bare CoSi2(111) slab whose topmost trilayer is Si–Co–Si, surface Co atom (bonded to 7 Si, and to Si of the adsorbate; 0.4 Å below the adsorbate-free surface's top heavy atom) beside reacted SiH3(NiPr2) (split into C6H16NSi (on Co and Si) and H (on Co and Si)), coverage = 0.91/nm2; r²SCAN+rVV10 (remark: other products may be lower); shortest bond length Co-Si 2.24 Å; longest bond length Co-Si 2.45 Å; bond length Co-Si (to the adsorbate) 2.27 Å
first intermediate in the aqueous cleavage of the Si-Ge bond of SiH(GeH3)(OH)-GeH3 (a cluster model of SiGe) by F⁻, 3 further explicit waters, etchant at 1 mol/L, associative path; at this point: adduct; ωB97M-V/SMD//B3LYP-D4; Si-Ge Wiberg bond order (bond to the leaving group) 0.90; intrinsic atomic orbital charge on the central Si 0.99 e; intrinsic atomic orbital charge on the leaving Ge 0.12 e; Si-F Wiberg bond order (new bond) 0.37